At the PBEsol ΔSCF on r2SCAN+rVV10 geometries level, a surface Hf atom (bonded to 6 O, and to Cl of the adsorbate; 0.9 Å below the adsorbate-free surface's top heavy atom; one of 3 alike) beside intact adsorbed Si2Cl6 on bare monoclinic HfO2(-111) (coverage 0.76 per nm²) (remark: its lab check passed, but had no case like this; its calibration, in a metal, may not carry over; at best metastable, as a reacted form is lower; less sure for a transition metal in a compound) shows a core-level Hf 4f7/2 binding energy (from the vacuum level of the adsorbate-free surface, calibrated to one measured line) of 21.41 eV.